{"compound": "interstitial carbon at an asymmetric 86° grain boundary in hexagonal close-packed ruthenium, boundary planes (8 -9 1 5)/(4 -3 -1 -15)", "system": "site ranked 26 of 84 by stability with a machine-learned interatomic potential (1 = most stable), 0.97 solute atoms/nm²", "method": "LAK + Landauer transport", "remark": "the same calculation in r2SCAN missed its lab check on pure metals' clean boundaries", "specific resistance added to the clean boundary's [fΩ m²]": -0.016, "specific resistance [fΩ m²]": 0.806, "mean electron reflection probability (incident from the (8 -9 1 5) grain) [%]": 54.0, "mean electron reflection probability (incident from the (4 -3 -1 -15) grain) [%]": 60.0, "Landauer conductance per area [×10¹⁵ S/m²]": 0.7071}
{"compound": "bcc Mo Σ5 (310)[001] symmetrical tilt grain boundary containing Ni", "system": "on Mo sites, solute coverage 3.19 atoms/nm²", "method": "LAK + Landauer transport", "remark": "the same calculation in r2SCAN missed its lab check on pure metals' clean boundaries; the solute changed the boundary's structure", "specific resistance added to the clean boundary's [fΩ m²]": 0.182, "specific resistance [fΩ m²]": 0.885, "mean electron reflection probability [%]": 51.2, "Landauer conductance per area [×10¹⁵ S/m²]": 0.5782}
{"compound": "Mn-decorated Σ9 (221)[1-10] symmetric tilt grain boundary in fcc Cu", "system": "on Cu sites, solute coverage 5.21 atoms/nm²", "method": "PBEsol + Landauer transport", "remark": "the same calculation in r2SCAN missed its lab check on pure metals' clean boundaries; what a magnetic solute adds depends strongly on the functional; may not be converged", "specific resistance added to the clean boundary's [fΩ m²]": 0.138, "specific resistance [fΩ m²]": 0.385, "mean electron reflection probability [%]": 30.5, "Landauer conductance per area [×10¹⁵ S/m²]": 0.7930}
{"compound": "substitutional Cl on the Ru site at the Σ7(321)[-111] symmetric tilt grain boundary in CsCl-type RuAl", "system": "number of solute atoms per unit GB area = 3.0 nm⁻²", "method": "LAK + Landauer transport", "remark": "the same calculation in r2SCAN missed its lab check on pure metals' clean boundaries; the solute changed the boundary's structure; may not be converged", "specific resistance added to the clean boundary's [fΩ m²]": 0.97, "specific resistance [fΩ m²]": 2.15, "mean electron reflection probability [%]": 74.5, "Landauer conductance per area [×10¹⁵ S/m²]": 0.3472}
{"compound": "interstitial H at the (101)[010] symmetric tilt grain boundary in θ-CuAl2", "system": "1.08 solute atoms per nm²", "method": "r2SCAN + Landauer transport", "remark": "this method missed its lab check on pure metals' clean boundaries; a lower structure of the clean boundary exists", "specific resistance added to the clean boundary's [fΩ m²]": 0.055, "specific resistance [fΩ m²]": 0.724, "mean electron reflection probability [%]": 41.4, "Landauer conductance per area [×10¹⁵ S/m²]": 0.5719}
{"compound": "Cl_Ni at the Σ5(310)[001] STGB in NiAl (CsCl structure)", "system": "number of solute atoms per unit GB area = 3.86 nm⁻²", "method": "r2SCAN + Landauer transport", "remark": "this method missed its lab check on pure metals' clean boundaries; the solute changed the boundary's structure", "specific resistance added to the clean boundary's [fΩ m²]": 0.52, "specific resistance [fΩ m²]": 1.09, "mean electron reflection probability [%]": 52.3, "Landauer conductance per area [×10¹⁵ S/m²]": 0.4778}
{"compound": "S substituting for Si at the Σ5 (310)[001] symmetric tilt grain boundary in fluorite CoSi2", "system": "number of solute atoms per unit GB area = 1.12 nm⁻²", "method": "r2SCAN + Landauer transport", "remark": "this method missed its lab check on pure metals' clean boundaries; a lower structure may exist; may not be converged", "specific resistance added to the clean boundary's [fΩ m²]": 0.25, "specific resistance [fΩ m²]": 2.60, "mean electron reflection probability [%]": 67.5, "Landauer conductance per area [×10¹⁵ S/m²]": 0.2590}
{"compound": "Cu solute at the fcc Ir Σ3 (112)[1-10] STGB", "system": "on Ir sites, solute coverage 2.76 atoms/nm²", "method": "PBEsol + Landauer transport", "remark": "the same calculation in r2SCAN missed its lab check on pure metals' clean boundaries; may not be converged", "specific resistance added to the clean boundary's [fΩ m²]": 0.161, "specific resistance [fΩ m²]": 0.724, "mean electron reflection probability [%]": 59.3, "Landauer conductance per area [×10¹⁵ S/m²]": 0.8188}
{"compound": "phosphorus at a Σ7 (321)[-111] symmetrical tilt grain boundary in body-centered cubic tungsten", "system": "interstitial site, solute coverage 2.66 atoms/nm²", "method": "LAK + Landauer transport", "remark": "the same calculation in r2SCAN missed its lab check on pure metals' clean boundaries; may not be converged", "specific resistance added to the clean boundary's [fΩ m²]": 0.81, "specific resistance [fΩ m²]": 2.19, "mean electron reflection probability [%]": 61.3, "Landauer conductance per area [×10¹⁵ S/m²]": 0.2803}
{"compound": "Co-doped Σ5 (210)[001] symmetric tilt grain boundary in fcc Rh", "system": "on Rh sites, solute coverage 1.24 atoms/nm²", "method": "LDA + Landauer transport", "remark": "the same calculation in r2SCAN missed its lab check on pure metals' clean boundaries; what a magnetic solute adds depends strongly on the functional; may not be converged", "specific resistance added to the clean boundary's [fΩ m²]": 0.025, "specific resistance [fΩ m²]": 0.341, "mean electron reflection probability [%]": 44.4, "Landauer conductance per area [×10¹⁵ S/m²]": 1.303}
{"compound": "O at the asymmetric 35.4° grain boundary (1 -4 1)/(-11 -4 5) (Σ27) in L12 Al3Sc", "system": "lowest-energy structure located, 1.88 solutes per nm²", "method": "LAK + Landauer transport", "remark": "the same calculation in r2SCAN missed its lab check on pure metals' clean boundaries", "specific resistance added to the clean boundary's [fΩ m²]": 0.33, "specific resistance [fΩ m²]": 2.12, "mean electron reflection probability (incident from the (1 -4 1) grain) [%]": 55.2, "mean electron reflection probability (incident from the (-11 -4 5) grain) [%]": 54.1, "Landauer conductance per area [×10¹⁵ S/m²]": 0.2582}
{"compound": "S_Si at the (112)[1-10] STGB in C11b MoSi2", "system": "number of solute atoms per unit GB area = 1.22 nm⁻²", "method": "PBEsol + Landauer transport", "remark": "the same calculation in r2SCAN missed its lab check on pure metals' clean boundaries; the functionals differ widely on the added resistance; may not be converged; sensitive to the cell, as the crystal has few channels", "specific resistance added to the clean boundary's [fΩ m²]": -0.1, "specific resistance [fΩ m²]": 13.6, "mean electron reflection probability [%]": 66.3, "Landauer conductance per area [×10¹⁵ S/m²]": 0.04862}